1. Hf3C2N (I4/mmm): WC calculated E_gap 0.00 eV